Computed values

When Zn2GaO2(AsO4) (Cmcm) is calculated with r²SCAN+rVV10, the ρ_calc is 5.74 g/cm³ and the cohesive energy per atom is 4.37 eV atom⁻¹.
We ran r²SCAN+rVV10 on GeSiSe4 (Pmna) and found that its E_f is -0.39 eV atom⁻¹.
We ran r2SCAN on BaNi3Se4 (Pc) and found that its magnetization M is 0.00 μB per atom.
We ran r²SCAN+U on NiHf2O6 (Pbcn) and found that its V/N is 10.6 Å³/atom.
We ran r²SCAN+U on Cr5O12 (Pbcn) and found that its max. atomic moment is 2.27 μ_B, its saturation magnetization is 0.00 T and its energetic preference for ferromagnetism over the lowest-lying alternative ordering is -20 meV per magnetic atom.
We ran r2SCAN on SrMoSiO6 (P2/c) (NM calculation) and found that its V/N is 14.2 Å³/atom.
When the (110) surface of HgGa2SnAs4 (I-4) is calculated with r²SCAN+rVV10, the E_surf is 0.74 J/m2.
We ran r2SCAN on KCaGd3Y2O5Cl6 (P31m) and found that its E(lowest collinear) − E(spin spiral) is 0.0 meV per magnetic atom, its magnitude of the spin-spiral wave vector q is 0 ° per nm and its deviation from collinearity of the nearest mutually rotated spins in the spin spiral is 0.00 degrees.